1. rhombohedral ScGaN2 (space group R-3m, #166), keeping the ScAlN2 lattice: LDA theoretical bandgap energy 1.28 eV
2. trigonal YAlN2 (space group P3m1, #156): LDA effective mass of electrons 0.26 m₀
3. monoclinic RuO4 (space group C2/c, #15), at 2 GPa: r²SCAN+D3(BJ) effective mass of electrons 2.51 m₀
4. NiAl2 (space group P-3m1), +1.5% biaxial strain in the (0001) plane: MS2 mean density of states in a window of roughly ±0.2 eV centred on EF 0.408 states/eV per atom, strain energy Es 4.827 meV per atom, average in-plane stress (σxx + σyy)/2 (tensile > 0) 3.632 GPa